Calculated properties

We ran RPBE//rev-vdW-DF2 on the decomposition of adsorbed MoO(H<sub>2</sub>O)(NH) to adsorbed MoO(NH) and H<sub>2</sub>O over the Mo/N-terminated (001) surface of β-Mo<sub>2</sub>N and found that its activation barrier from the adsorbed reactant is 0.45 eV.
We ran RPBE//r2SCAN+rVV10 on the etch step *Ga + *OH + HF(g) → *Ga-F + H2O(g) (HF turning OH into H2O) on GaN(0001) with three OH and one H<sub>2</sub>O per four top-layer Ga atoms, one on each (1.05 nm² surface cell) (remark: not checked against measurements; a higher saddle may lie on the way; the polar slab has an unscreened field; the saddle covers only a later part of the step; the saddle covers only part of the step; the surface is metastable, as it has a lower form) and found that its reverse barrier (from the adsorbed products) is 0.00 eV.
We ran RPBE-D3//r2SCAN+rVV10 on SiMe3(NMe2) adsorbed on β-Si3N4(0001) with 6.0 OH and 6.0 NH per nm² (non-dissociative adsorption, θ = 0.67 nm⁻²) (remark: not checked against measurements; the surface is metastable, as it has a lower form) and found that its adsorption energy (negative if bound) is -0.90 eV.
When interstitial B in diamond-cubic Ge (space group Fd-3m) (charge +1, no free-carrier scattering, 1e20 defects/cm³) is calculated with HSE06 (partly with r2SCAN force constants) + T-matrix and Boltzmann transport (remark: the same calculation in r2SCAN missed its lab check on dopants that give free carriers; from a small supercell, whose images affect the defect strongly), the mean phonon-defect scattering rate from the force-constant change alone (0.5 THz) is 0.0047 ns⁻¹, the mean phonon-defect scattering rate from the force-constant change alone (1 THz) is 0.12 ns⁻¹, the mean phonon-defect scattering rate from the force-constant change alone (1.5 THz) is 1.4 ns⁻¹, the mean phonon-defect scattering rate from the force-constant change alone (2 THz) is 35 ns⁻¹, the mean phonon-defect scattering rate from the force-constant change alone (3 THz) is 100 ns⁻¹ and the mean phonon-defect scattering rate from the force-constant change alone (4 THz) is 93 ns⁻¹.
When the elementary step HCN* + * → CH* + N* on CoSi<sub>2</sub>(111) with Si termination is calculated with r2SCAN+rVV10//rev-vdW-DF2 (remark: not checked against measurements; the surface itself rearranges), the reaction energy (each species adsorbed separately) is 1.20 eV.
We ran r2SCAN+rVV10//rev-vdW-DF2 on the reaction CH3C(O)O* + O* → CH2C(O)O* + OH* on Ir(211) (remark: not checked against measurements) and found that its reaction energy (each species adsorbed separately) is 0.46 eV.
When YMgGa (space group P-62m) (r2SCAN-relaxed structure) is calculated with PBEsol, the mean Fermi velocity is 3.93 ×10⁵ m/s.
We ran optB88-vdW//rev-vdW-DF2 on the reaction CH2NH* → CH2N* + H* on Ni/Si-terminated NiSi(010) (axes b < a < c) (remark: the same calculation in rev-vdW-DF2 missed its lab check) and found that its activation barrier from the adsorbed reactant is 1.71 eV and its energy of the transition state relative to the gas-phase reactant is -0.73 eV.
We ran r2SCAN+rVV10 on the etch step (*O)3SiF + NH3(g) → (*O)2SiF(NH2) + *OH (NH3 breaking the Si-O back bond) on amorphous SiO<sub>2</sub> with a surface OH density of 4.1 nm⁻² (at the Si atom initially bonded to one F (1.58 Å) and three O (1.60, 1.61, 1.63 Å), 1.61 Å bond cleaved, 1.45 nm² surface cell) (remark: one patch of a glass that a learned potential made; one site of one small amorphous model; the reference surface relaxed to a lower form; the surface is metastable, as it has a lower form) and found that its highest occupied level of the slab (before the step, relative to vacuum) is -8.21 eV, its lowest unoccupied level of the slab (before the step, relative to vacuum) is -2.02 eV and its change in the cell's outward dipole (with the products adsorbed, from the surface before the step) is 0.32 e Å.
We ran rev-vdW-DF2 on the band of the Ge-Si stretch of SiH2 bonded to C and Ge (one mode per cell) at the reacting site after the step SiH3CH3(g) → SiH2CH3* + H* (at neighbouring atoms of two dimers in one row (bare Ge and bare Ge)) on clean 2×1-reconstructed Si(001) surface (cell area 2.4 nm²) (remark: the product may have lower forms) and found that its mean length of the stretching bonds is 2.389 Å.
We ran r2SCAN+rVV10 on a free-standing wurtzite (P6_3mc) ZnO(11-20) slab with 10 cation layers (with 1 adsorbed HCl per face in a 29 Å² surface unit cell) (remark: not checked against measurements) and found that its surface energy (mean of both faces, relative to the crystal and free HCl at 0 K) is 0.24 J/m², its energy relative to the bulk wurtzite (P63mc) phase and free HCl at 0 K is 44.0 meV per cation and its energy change from the bare film (per HCl taken up, negative if favorable) is -2.011 eV.
We ran r2SCAN+rVV10 on rev-vdW-DF2 geometries on an ordered monolayer of the thiol C6H6S (R-SH → RS* + ½ H2, R = phenyl) on clean Ru(0001) single-crystal surface (Γ = 3.97 molecules nm⁻², 2/cell) (remark: not checked against measurements) and found that its reaction energy per molecule (from the uncoated surface and the gas, negative if favourable) is -2.65 eV and its work function of the uncoated surface is 5.18 eV.
We ran B2GP-PLYP-D3(BJ)//ωB97X-D3(BJ) on dissociative electron ionisation of isolated SiH<sub>2</sub>(NH<sub>2</sub>)<sub>2</sub> (products: SiH<sub>2</sub>(NH<sub>2</sub>), NH<sub>2</sub>⁺, 2 e⁻) (remark: not checked against measurements) and found that its thermochemical threshold energy at 0 K is 15.59 eV.
When a copper interstitial in Cu<sub>3</sub>Al (space group Pmmn) (in an interstitial void, not split, lowest-energy such configuration found, a axis shorter than b) is calculated with RPBE + dilute-defect thermodynamics with r2SCAN vibrations (remark: not checked against measurements), the log10 of the equilibrium concentration per lattice site at 400 °C (stoichiometric crystal) is -17.1, the log10 of the equilibrium concentration per lattice site at 400 °C (0.2 at.% excess Al) is -17.2 and the log10 of the equilibrium concentration per lattice site at 400 °C (0.2 at.% excess Cu) is -17.1.
We ran optB88-vdW//rev-vdW-DF2 on the reaction of adsorbed WOCl<sub>4</sub> with adsorbed AlH<sub>2</sub> to form adsorbed WOCl<sub>3</sub> and AlH<sub>2</sub>Cl on W(110) (remark: this method puts whole depositions too far uphill) and found that its reaction energy (each species adsorbed separately) is -1.28 eV.
When the surface reaction Mo(C<sub>6</sub>H<sub>6</sub>)(CO)_ads → Mo(C<sub>6</sub>H<sub>6</sub>)_ads + CO_ads on Mo(110) with an O precoverage of 8.0 × 10¹⁴ atoms/cm² (surface cell area 1.12 nm²) is calculated with harmonic transition-state theory on r2SCAN+rVV10//rev-vdW-DF2 (remark: the same calculation in rev-vdW-DF2 missed its lab check on clean surfaces' barriers; the barrier may be too high, as the path starts above the reactants' lowest state; the layer rearranges into a higher form than its reference, and a lower one may exist), the log10 of the backward rate constant in s⁻¹ (300 °C, per site at unit coverages) is 6.3.
We ran r2SCAN+rVV10 on the ligand transfer F* + SiCl2(CH3)2 → Cl* + SiFCl(CH3)2, which hands Cl to a top Y atom (originally bonded to 3 O and 3 F) on F-terminated bixbyite Y<sub>2</sub>O<sub>3</sub>(111) (3.1 F nm⁻²) (1.94 nm² surface cell) (remark: not checked against measurements) and found that its adsorption energy before reaction (negative if bound) is -0.77 eV, its reaction energy (from the separated reactants to the separated products) is -0.48 eV, its reaction energy (from the separated reactants to the adsorbed products, before desorption) is -1.37 eV and its desorption energy of the gaseous product is 0.89 eV.
When subsurface interstitial B under the Si-terminated TaSi2(10-12) surface (1.0 B atoms/nm², most stable site up to 2.15 Å deep) is calculated with rev-vdW-DF2 (remark: this method missed its lab check on pure metals), the absorption energy (B taken from gaseous BH3 minus 3/2 H2, negative if exothermic) is -0.65 eV and the energy relative to B on the surface is 0.34 eV.
When the reaction O-[C4H12NSi]* + HfCl4 → O-HfCl3* + [C4H12NSi]Cl at a full inhibitor layer of bis(dimethylamino)dimethylsilane (bound by SiMe2(NMe2)2 + H* → SiC4H12N* + C2H7N; 1.8 per nm²) on amorphous Al<sub>2</sub>O<sub>3</sub> with 7.2 OH/nm² (in-plane cell area 1.11 nm², pressure of the gas 10 Pa) is calculated with transition-state theory on ωB97M-V//r2SCAN+rVV10 (remark: not checked against measurements; an unconfirmed saddle; one patch of a glass that a learned potential made; the slab has a lower form; with estimated vibrations), the log10 of the rate constant of the reaction from the adsorbed state in s⁻¹ (250 °C) is -7.5.
We ran PBE0-D3(BJ)//ωB97X-D3(BJ) on the gas-phase dissociative electron attachment e⁻ + Al(SiMe3)Cl2 → AlCl2⁻ + SiMe3 (remark: not checked against measurements) and found that its thermochemical threshold energy at 0 K is 0.76 eV.
When the reaction O-[C3H9Si]* + Ru(EtCp)2 → O-Ru(EtCp)* + [C3H9Si]EtCp (Ru(EtCp)2 = bis(ethylcyclopentadienyl)ruthenium) at a full inhibitor layer of (dimethylamino)trimethylsilane (bound by SiMe3(NMe2) + H* → SiC3H9* + C2H7N; 3.0 per nm²), less one molecule per cell, on hydroxylated m-ZrO<sub>2</sub>(-111) surface (4.5 bridging OH/nm²) (in-plane cell area 1.33 nm², pressure of the gas 10 Pa) is calculated with transition-state theory on ωB97M-V//r2SCAN+rVV10 (remark: not checked against measurements; from a constrained structure, not a true saddle; with estimated vibrations), the log10 of the rate constant of the reaction from the adsorbed state in s⁻¹ (250 °C) is -43.8.
When a free-standing (001) slab of polar orthorhombic (Pca21) HfO<sub>2</sub> with 6 cation layers (uncapped clean surfaces, c-axis polar, sides named for the polarization inherited from the bulk on cutting) is calculated with HSE06 on r2SCAN+rVV10 geometries (remark: not checked against measurements; the film left that phase as it relaxed, and what it became depends on the search), the excess energy per surface area (mean of both faces, relative to the crystal) is 1.376 J/m², the energy relative to the bulk monoclinic (P21/c) phase is 447.5 meV per cation and the vacuum level at the polarization's positive face minus that at its negative face is 0.00 eV.
We ran r2SCAN on Al<sub>2</sub>O<sub>3</sub>/Cu(111) interface with fcc Cu and a thin melt-quenched Al<sub>2</sub>O<sub>3</sub> layer (51×10¹⁴ atoms/cm² in the layer, 2-sample average, 89 Å² lateral cell) (remark: not checked against measurements; a learned potential made the layer) and found that its fraction of reflected electrons that keep their in-plane wavevector is 0.47 and its fraction of electrons reflected into another band is 0.00.
We ran PBEsol on substitutional hydrogen on the carbon site in 4H-SiC (4H, C k site, +1 charge state, off-center H) (remark: from a small supercell, whose images affect the defect strongly; rough, as an atom is too loosely held to be harmonic) and found that its on-site force constant of H (softest direction) is 2.0 eV/Å², its on-site force constant of H (intermediate direction) is 2.5 eV/Å² and its on-site force constant of H (stiffest direction) is 11.2 eV/Å².
When gaseous NiCl2(PH3) (name: dichloro(phosphine)nickel) is calculated with B2GP-PLYP-D3(BJ)//ωB97X-D3(BJ) (remark: the singlet is spin-contaminated, so the true gap may differ much), the electronic energy of the singlet relative to the triplet is 0.41 eV.
When aqueous-phase Si–O bond scission in the SiO<sub>2</sub> model cluster SiF<sub>3</sub>-OSiH<sub>3</sub> by H2O with the assistance of H<sub>2</sub>PO<sub>4</sub>⁻ (plus 3 explicit H2O, etchant conc. 1 M, proceeding associatively on a path other than the lowest found) is calculated with r2SCAN-D4/SMD//B3LYP-D4 (remark: this method missed its lab check), the Gibbs energy barrier at 25 °C (largest rise from the reactants or any minimum reached first) is 49.5 kJ/mol.
When *CCH<sub>2</sub>CHC → *CCHCHC + *H over Rh(211) is calculated with rev-vdW-DF2 (remark: this method missed its lab check), the activation barrier from the adsorbed reactant is 0.63 eV.
When the aqueous cleavage of the Si-O bond of Si(OSiH3)2(SiH3)-OSiH3 (a cluster model of silicon's native oxide) by HF (explicit solvation by 3 further H2O, 1 mol dm⁻³ etchant, by an associative mechanism) is calculated with ωB97M-V/SMD//B3LYP-D4 (remark: this method missed its lab check), the electronic energy of the reactant complex relative to the separated reactants is -20.4 kJ/mol, the electronic energy of the first transition state relative to the separated reactants (Si-F forms and 2 H transfers) is -6.8 kJ/mol, the electronic energy of the intermediate relative to the separated reactants (adduct) is -15.9 kJ/mol, the electronic energy of the second transition state relative to the separated reactants (Si-O breaks and H transfer) is -12.7 kJ/mol and the electronic energy of the product complex relative to the separated reactants is -36.6 kJ/mol.
We ran PBEsol on tetragonal P42/nmc ZrO<sub>2</sub> with Ce substituting 6.25% of the cations (+1% biaxial strain relative to the polar phase's (111) plane, lowest-energy orientation for this phase, one Zr<sub>30</sub>Ce<sub>2</sub>O<sub>64</sub> SQS cell) (remark: the same calculation in r2SCAN+rVV10 missed its lab check) and found that its mean static permittivity (at fixed strain) is 56.8, its static permittivity normal to the film (at fixed strain, with its fourfold axis at about 55° to the film's normal) is 40.4, its lowest principal static permittivity (at fixed strain) is 20.5, its middle principal static permittivity (at fixed strain) is 53.7 and its highest principal static permittivity (at fixed strain) is 96.2.
When Cu<sub>5</sub>As<sub>2</sub> (space group Ibam) (at the r2SCAN equilibrium geometry, lattice constants ordered c < a < b) is calculated with LAK + Boltzmann transport with a constant mean free path (remark: not checked against measurements), the transverse orbital magnetoresistance Δρ/ρ (averaged over three axes, with field times mean free path at 100 T nm) is 2.6 %, the transverse orbital magnetoresistance Δρ/ρ (averaged over three axes, with field times mean free path at 1000 T nm) is 64 %, the longitudinal orbital magnetoresistance Δρ/ρ (averaged over three axes, with field times mean free path at 100 T nm) is 1.9 % and the longitudinal orbital magnetoresistance Δρ/ρ (averaged over three axes, with field times mean free path at 1000 T nm) is 38 %.
We ran r2SCAN ΔSCF on r2SCAN+rVV10 geometries on an O atom (bonded to C) of gaseous acetaldehyde (MeCHO) (isolated molecule) and found that its core-level O 1s binding energy (from the vacuum level, calibrated to one measured line) is 538.45 eV, its core-level O 1s binding-energy shift (relative to O bonded to 2 H in gaseous H2O) is -1.45 eV, its initial-state part of the O 1s shift (relative to O bonded to 2 H in gaseous H2O) is -0.06 eV and its final-state (screening) part of the O 1s shift (relative to O bonded to 2 H in gaseous H2O) is -1.39 eV.
When gaseous CI⁻ (triplet, anion of: iodomethylidyne radical) is calculated with ωB97X-D3(BJ), the zero-point energy is 0.024 eV and the harmonic wavenumber is 391 cm-1.